{"compound": "triclinic C4H5BrN2O", "space_group": "P-1, No. 2", "system": "at p = 3 GPa", "method": "r2SCAN+D3(BJ)", "unit cell dimension a [angstrom]": 6.213, "unit cell dimension b [angstrom]": 6.705, "c lattice constant [angstrom]": 6.680, "calculated density [g/cm^3]": 2.432, "average nearest-neighbour interatomic distance [angstrom]": 1.224, "distance from hydrogen to the closest atom in its first coordination shell [angstrom]": 1.006}
{"compound": "monoclinic InScGe2O7", "space_group": "C2, No. 5", "method": "HSE06", "electron effective mass m* [mₑ]": 0.38}